Calculated properties

[hybrid DFT (HSE06)] baddeleyite-type hafnium dioxide, defect pair of a lutetium dopant on a hafnium site and an oxygen vacancy, charge 0, spin 1/2, on the O site with 3 Hf at a mean 2.08 Å, about C1 symmetry, nucleus: Hf with 6 O at 2.03 to 2.22 Å, with the most spin: atomic spin population (Voronoi partitioning) = 0.290 electrons, s contribution to the site's PAW-sphere spin magnetisation = 0.005 electrons, p-orbital spin population in the atom's PAW sphere = 0.009 electrons, integrated d spin density inside the atomic PAW sphere = 0.112 electrons
[r2SCAN on HSE06 geometries] 4H-silicon carbide, defect pair of a magnesium dopant on a silicon site and a silicon-on-carbon antisite defect, 4H polytype, charge -1, spin 1/2, on the quasi-cubic site of C and the quasi-cubic site of Si, about C3v symmetry, nucleus: C with 4 Si at 1.92 to 1.95 Å and 1 Mg at 2.41 Å, 4.82 Å from the atom with the most spin: atomic spin population (Voronoi partitioning) = 0.005 electrons